Simulation summary

Calculations on a (110)-oriented surface of HfZrMoZn (space group No. 216) (film 7.0 angstroms in thickness) with optB88-vdW yield a vacuum work function of 4.5 eV.
Calculations on a thin film exposing the (110) face of GdCrO4 (about 10 Å thick, with sulfur in place of the outermost oxygen) with DFT-HSE06 (remark: doubtful) yield a vacuum work function of 5.8 eV.
Calculations on the (100) surface of Fe5Ga (space group C2/m) (13.8 Å film) with DFT-HSE06 yield a vacuum work function of 3.8 eV.
With DFT-PBEsol, we obtain for a (010)-oriented surface of ZrPt6Zn5 (space group No. 65) (film 6.0 angstroms in thickness) a vacuum work function of 4.8 eV.
Calculations on the (100) surface of ZrS (space group P4/nmm) (12.5 Å film) with HSE03 yield a vacuum work function of 3.2 eV.
With DFT-HSE06, we obtain for a (311)-oriented surface of Rh3Ga (space group No. 221) (film 11.4 angstroms in thickness) a vacuum work function of 4.8 eV.
Calculations on a (100)-oriented surface of SrAg2GeSi (space group No. 107) (film 4.4 angstroms in thickness) with HISS yield a vacuum work function of 3.3 eV.
Calculations on a (010)-oriented surface of La6Co2N (space group No. 12) (film 7.7 angstroms in thickness) with DFT-r2SCAN yield a vacuum work function of 2.4 eV.
With DFT-PBEsol, we obtain for a (11-20)-oriented surface of Ba3Au (space group No. 166) (film 13.8 angstroms in thickness) a vacuum work function of 2.5 eV.
Calculations on a (11-20)-oriented surface of Co4PtNi2 (space group No. 160) (film 6.4 angstroms in thickness) with EV93 yield a vacuum work function of 4.0 eV.
With AM05, we obtain for the (100) surface of TiAuAl (space group I4mm) (8.8 Å film) a vacuum work function of 3.6 eV.
Calculations on a (010)-oriented surface of Mo2C (space group No. 58) (film 5.2 angstroms in thickness) with DFT-HSE06 yield a vacuum work function of 3.5 eV. In the lab, Mo2C (phase not stated) shows a work function of 4.74 eV.
With DFT-PBEsol, we obtain for a (11-20) film of PdNi (about 8 Å thick, with Pt for the outermost Pd) a vacuum work function of 5.2 eV.
With DFT-HSE06, we obtain for a (110)-oriented surface of Y5RuIr4 (space group No. 123) (film 9.6 angstroms in thickness) a vacuum work function of 3.6 eV.
With DFT-r2SCAN, we obtain for a (11-20)-oriented surface of SrLaPt2As2 (space group No. 164) (film 6.4 angstroms in thickness) a vacuum work function of 3.9 eV.
Calculations on a (10-10)-oriented surface of Ca3PdIn3Ge2 (space group No. 189) (film 6.3 angstroms in thickness) with DFT-HSE06 yield a vacuum work function of 3.6 eV.
Calculations on a (11-20)-oriented surface of Mg4Au3Cu (space group No. 166) (film 9.1 angstroms in thickness) with DFT-HSE06 yield a vacuum work function of 4.0 eV.
Calculations on a (100)-oriented surface of Sc2HfGe2 (space group No. 127) (film 10.7 angstroms in thickness) with DFT-PBEsol yield a vacuum work function of 3.6 eV.
Calculations on the (11-20) surface of BaNi3 (space group R-3m) (10.2 Å film) with r2SCAN+rVV10 (remark: doubtful: the cells may be in different spin or electronic states, so their differences needn't come from the stated change) yield a vacuum work function of 3.1 eV.
Calculations on a (110)-oriented surface of TiTaNb2N4 (space group No. 99) (film 10.8 angstroms in thickness) with MVS (remark: doubtful) yield a vacuum work function of 2.8 eV.
Calculations on a (100)-oriented surface of NiAl2 (space group No. 12) (film 6.4 angstroms in thickness) with DFT-PBEsol yield a vacuum work function of 4.5 eV.
With DFT-r2SCAN, we obtain for a (110)-oriented surface of TiNiZnIn (space group No. 216) (film 6.6 angstroms in thickness) a vacuum work function of 4.6 eV.
Calculations on the (11-20) surface of ZrNiSi (space group P63mc) (4.0 Å film) with DFT (LDA) yield a vacuum work function of 4.4 eV.
Calculations on a (100)-oriented surface of Pt4Zn3Ga (space group No. 139) (film 4.0 angstroms in thickness) with DFT-r2SCAN yield a vacuum work function of 4.9 eV.
With DFT (LDA), we obtain for a (100)-oriented surface of Y2InSn2 (space group No. 127) (film 7.7 angstroms in thickness) a vacuum work function of 3.7 eV.
Calculations on a (001)-oriented surface of HfTiGe (space group No. 139) (film 7.4 angstroms in thickness) with r2SCAN+SOC yield a vacuum work function of 3.3 eV.
With DFT (LDA), we obtain for a (10-11)-oriented surface of Co4Pd (space group No. 164) (film 8.8 angstroms in thickness) a vacuum work function of 4.7 eV.
Calculations on a (11-20)-oriented surface of CaPdZnGa (space group No. 160) (film 4.3 angstroms in thickness) with DFT-r2SCAN yield a vacuum work function of 3.9 eV.
Calculations on a thin film exposing the (11-20) face of LaNiSi2 (approximately 8 Å thick, indexed in the unit cell of the ordered structure) with DFT-r2SCAN yield a vacuum work function of 3.5 eV.
Calculations on the (100) surface of BaPtIn3 (space group P4/nmm) (7.2 Å film) with DFT-PBEsol yield a vacuum work function of 3.7 eV.
Calculations on a (100)-oriented surface of Hf2Ga5 (space group No. 127) (film 4.7 angstroms in thickness) with DFT-r2SCAN yield a vacuum work function of 3.9 eV.
With DFT-r2SCAN, we obtain for a (110)-oriented surface of Hf4NO (space group No. 14) (film 9.3 angstroms in thickness) a vacuum work function of 3.2 eV.